DFT results

Calculations on zincblende gallium nitride (under uniaxial strain of +1.6% in the [110] direction, other dimensions fixed) with PBEsol yield a mean electron effective mass of 0.15 m_e. Measurements on unstrained GaN (zincblende, F-43m) find an electron mass of 0.15 m_e.
Calculations on orthorhombic In5GaP4Sb2 [Pmm2] with LDA yield a volume of 26.9 Å³/atom.
With HSE06, we obtain for trigonal TiMoTaO6 [P-31c] (under uniaxial strain of +3% in the [11-20] direction, other dimensions fixed) a net magnetic moment of 0.33 μB/atom.
With r²SCAN, we obtain for cubic Cs2LiNF6 [Fm-3m] (3 GPa) a lowest optical phonon at the zone centre (negative if imaginary) of -358.4 cm⁻¹.
With SevenNet-l3i5 (machine-learned potential), we obtain for TaMo2 [Cmmm] a formation energy of -0.19 eV/atom.
Calculations on cubic Ru5Rh3 [Im-3m] (at the lattice parameters of Ru5Co3) with PBEsol+DMFT yield a theoretical band gap of 0.00 eV.
With r²SCAN, we obtain for tetragonal BaMoS4 [I4_1/a] (+2.4% (001) biaxial strain) a theoretical band gap of 1.33 eV.
With HSE06, we obtain for orthorhombic AlIn2Sb3 [Imm2] a theoretical band gap of 0.00 eV.
With CHGNet 0.3.0 (machine-learned potential), we obtain for Li2CdSiS2Se2 [Cc] (-0.75% biaxial strain in the (001) plane) an energy relative to the unstrained cell of 0.233 meV/atom and a mean in-plane stress, positive in tension of -0.203 GPa.
With PBEsol, we obtain for orthorhombic Ba2Ga3Ge [Imm2] (at the lattice parameters of Ba2Si3Ge) a mean distance to the nearest neighbour of 2.751 Å and a mean distance from the Ga site to its 3 nearest neighbours of 2.427 Å.
Calculations on monoclinic Sr4Au2O [P2_1/m] with vdW-DF-C09 yield a density of states within about 0.4 eV of the Fermi level of 0.443 states/eV per atom.
Calculations on CoCuAl [Imma] with LDA (remark: doubtful: it includes the strain energy of another functional's geometry) yield a formation energy of -0.10 eV/atom.